Simulation summary

compound	symmetry	case	method	result
AuAl intermetallic	Pm-3m	-	r2SCAN	D(E) averaged from about 0.2 eV below to about 0.2 eV above EF 0.321 states/eV per atom; average band velocity magnitude at EF 11.20 10⁵ m/s
V5Mo intermetallic	P-3m1	+2.4% isotropic strain within the (0001) plane	WC	D(E) averaged from about 0.2 eV below to about 0.2 eV above EF 1.383 states/eV per atom
CuGeBiTe	R3m	-	PBEsol	D(E) averaged from about 0.2 eV below to about 0.2 eV above EF 0.182 states/eV per atom; average band velocity magnitude at EF 5.585 10⁵ m/s; arithmetic mean of the Voigt and Reuss shear moduli 18.73 GPa; Hill-averaged Young's modulus 50.29 GPa; elastic constant C11 84.84 GPa; elastic constant C12 46.37 GPa
Ca2CdNi2	Immm	-	r2SCAN	D(E) averaged from about 0.2 eV below to about 0.2 eV above EF 0.513 states/eV per atom